Calculated properties

| formula | space group | theory | remark | formation energy [eV atom⁻¹] | observed |
|---|---|---|---|---|---|
| InGaO3 | C2/c | SCAN | doubtful: it includes the strain energy of another functional's geometry | -1.98 | - |
| L12 Ni3Ge | - | DFT-HSE06 | - | -0.25 | formation enthalpy -0.303 eV/atom |